Computed values

BaCu4P10 [R3m] by DFT-r2SCAN -> K_0 83 GPa
Hf3C2N [P-3m1] by DFT-r2SCAN -> K_0 256 GPa
TiNi12 [I4/mmm] by DFT-r2SCAN -> K_0 205 GPa
ScCu2P2 [P-3m1] by DFT-r2SCAN -> K_0 119 GPa
Ce2CrN3 [Immm] by DFT-r2SCAN -> K_0 180 GPa
Sc4Co3Au [P4/mmm] by DFT-r2SCAN -> K_0 104 GPa
LiMnO(AsO4) [P-1] by r2SCAN+U -> K_0 102 GPa
KNaPt(CN)4·3H2O [Cc] by r2SCAN+rVV10 -> K_0 27 GPa